formula; system; method; remark; d(Ga–O) [Å]; d(Ga–C) [Å]; shortest Ga–O bond length to the surface [Å]; distance from Ga to the farthest surface O atom bonded to it [Å]; Δz above the uppermost heavy atom of the adsorbate-free surface [Å]
hydroxylated bixbyite In2O3(111), with 3.4 bridging OH per nm²; "Ga atom (in CH4GaO; bonded to O and C, and to 2 O of the surface) of the adsorbed product of the step O-GaMe2* + H2O → O-GaMe(OH)* + CH4 (earlier: GaMe3 binds at O-H and loses Me as CH4), coverage 0.56 per nm²"; r²SCAN+rVV10; the product may have lower forms; 1.86; 1.94; 1.87; 1.93; 1.4